First-principles data

| Compound | Symmetry | Case | Functional | Remark | Result |
|---|---|---|---|---|---|
| TiNbCr₂C₂ (titanium niobium chromium carbide) | P4mm | on the lattice of TiWCr2C2 | DFT (PBE) | - | electronic density of states near the Fermi level (within about 0.2 eV) 0.408 states/eV per atom |
| PtSiCSn | P3m1 | on the lattice of GeSiCSn | optB88-vdW | - | electronic density of states near the Fermi level (within about 0.2 eV) 0.322 states/eV per atom |
| Si₄CSn₃ | Pm | - | DFT (PBEsol) | - | electronic density of states near the Fermi level (within about 0.2 eV) 0.204 states/eV per atom |
| Ag-Al compound Ag₅Al₃ | C2 | on the lattice of Mg5Al3 | DFT-LDA | doubtful | electronic density of states near the Fermi level (within about 0.2 eV) 0.388 states/eV per atom |
| Bi₂RuFeO₆ (bismuth ruthenium iron oxide) | R3 | - | DFT (PBE) | - | electronic density of states near the Fermi level (within about 0.2 eV) 0.729 states/eV per atom; largest local magnetic moment (spin contribution) 3.682 μB |
| trigonal dititanium carbide | R-3m | -1% biaxial strain in the (10-10) plane | DFT (PBE) | - | electronic density of states near the Fermi level (within about 0.2 eV) 0.597 states/eV per atom; mean magnitude of the group velocity on the Fermi surface 2.994 10⁵ m/s; energy relative to the unstrained structure 2.258 meV per atom; average in-plane normal stress (+ tensile, − compressive) -2.985 GPa |
| Ti-Ga compound Ti₂Ga | P6₃/mmc | - | r2SCAN meta-GGA | - | electronic density of states near the Fermi level (within about 0.2 eV) 1.070 states/eV per atom |
| TiTa3Ru4 | Cmmm | - | DFT (PBE) | - | electronic density of states near the Fermi level (within about 0.2 eV) 0.946 states/eV per atom |
| Ir | Im-3m | - | DFT (PBEsol) | - | electronic density of states near the Fermi level (within about 0.2 eV) 1.879 states/eV per atom; near-EF spin polarization -10.73 %; largest local magnetic moment (spin contribution) 0.391 μB; ΔE vs. FCC 657.5 meV per atom |
| Ag-Co-Al compound Ag₂CoAl | P3m1 | at 2.5 GPa | BLYP | - | electronic density of states near the Fermi level (within about 0.2 eV) 0.645 states/eV per atom; near-EF spin polarization -35.93 %; largest local magnetic moment (spin contribution) 1.117 μB |
| ZrSeTe | P3m1 | - | DFT-LDA | - | electronic density of states near the Fermi level (within about 0.2 eV) 0.266 states/eV per atom; mean magnitude of the group velocity on the Fermi surface 4.239 10⁵ m/s |
| Fe-Pt-Ni compound Fe₂Pt₃Ni₃ | Pmm2 | +2.4% biaxial strain in the (001) plane, other dimensions held | SCAN | - | electronic density of states near the Fermi level (within about 0.2 eV) 0.510 states/eV per atom; near-EF spin polarization -44.52 %; largest local magnetic moment (spin contribution) 3.422 μB |
| SnPtSe₄ (tin platinum selenide) | P-3m1 | - | DFT (PBE) | - | electronic density of states near the Fermi level (within about 0.2 eV) 0.161 states/eV per atom |
| CoAgC₂ (cobalt silver carbide) | Amm2 | on the lattice of CoAgB2 | DFT-LDA | - | electronic density of states near the Fermi level (within about 0.2 eV) 0.534 states/eV per atom; mean magnitude of the group velocity on the Fermi surface 2.885 10⁵ m/s |
| W-Rh-Pt compound W₆RhPt | P4/mmm | +2% biaxial strain in the (001) plane | DFT (PBEsol) | - | electronic density of states near the Fermi level (within about 0.2 eV) 0.911 states/eV per atom; energy relative to the unstrained structure 10.10 meV per atom; average in-plane normal stress (+ tensile, − compressive) 4.785 GPa |
| Zr₆CN₃ | R3 | - | r2SCAN meta-GGA | - | electronic density of states near the Fermi level (within about 0.2 eV) 0.594 states/eV per atom |
| PbTiCSn | Pmm2 | at 3 GPa | PBE+D3(BJ) | - | electronic density of states near the Fermi level (within about 0.2 eV) 0.561 states/eV per atom |
| Ti2YScO6 | P3m1 | at 4.5 GPa | SCAN | - | electronic density of states near the Fermi level (within about 0.2 eV) 0.370 states/eV per atom; near-EF spin polarization 99.99 %; largest local magnetic moment (spin contribution) 0.947 μB |
| W₂MoSi₆ (tungsten molybdenum silicide) | Fmmm | - | DFT (PBE) | doubtful | electronic density of states near the Fermi level (within about 0.2 eV) 0.085 states/eV per atom |
| Pb2ZnSeTe2 | I4mm | - | r2SCAN meta-GGA | doubtful | electronic density of states near the Fermi level (within about 0.2 eV) 0.067 states/eV per atom |
| Sr-Sn-Bi compound SrSnBi₂ | I4/mmm | - | r2SCAN meta-GGA | - | electronic density of states near the Fermi level (within about 0.2 eV) 0.543 states/eV per atom |
| CoNi3Ge2Si2 | Pm | +1.5% biaxial strain in the (001) plane | DFT (PBEsol) | - | electronic density of states near the Fermi level (within about 0.2 eV) 0.293 states/eV per atom; energy relative to the unstrained structure 4.859 meV per atom; average in-plane normal stress (+ tensile, − compressive) 4.095 GPa |
| Ti2TaW3 | P3m1 | +0.8% biaxial strain in the (0001) plane | rVV10 | - | electronic density of states near the Fermi level (within about 0.2 eV) 1.131 states/eV per atom; energy relative to the unstrained structure 2.237 meV per atom; average in-plane normal stress (+ tensile, − compressive) 2.648 GPa |
| TaSi₂ (tantalum disilicide) | Cmcm | - | DFT (PBE) | - | electronic density of states near the Fermi level (within about 0.2 eV) 0.422 states/eV per atom |